First-principles data

crystal; space group; system; theory; surface energy [J m⁻²]
(11-20)-oriented MoPd3 surface; R-3m; film thickness 5.5 Å; PBEsol; 2.11